Within DFT (r2SCAN), RuTiLiP (#216) is found to have an E_form of -0.75 eV atom⁻¹.

Within rev-vdW-DF2, MoCr3W2 (#38) is found to have an electronic DOS in a window of about ±0.4 eV centered on the Fermi energy of 0.749 states/eV per atom.

Within rVV10, WReTe4 (R3m) is found to have an E_form of 0.16 eV atom⁻¹.

Within hybrid DFT (HSE06), Pb4SnSTe4 (R-3m) (+2% biaxial strain in the (10-10) plane, other dimensions held) is found to have an average nearest-neighbour interatomic distance of 3.170 Å, a minimum first-shell distance around S of 3.032 Å and a maximum distance from S to its first-shell neighbors of 3.109 Å.